Hf3PtS3Se5 [P3m1]
functional: DFT-LDA
remark: doubtful: it includes the strain energy of another functional's geometry
heat of formation: -1.26 eV atom⁻¹

Mg5AsP7 [Cm, no. 8]
functional: PET-OMAD-S (machine-learned potential)
heat of formation: -0.42 eV atom⁻¹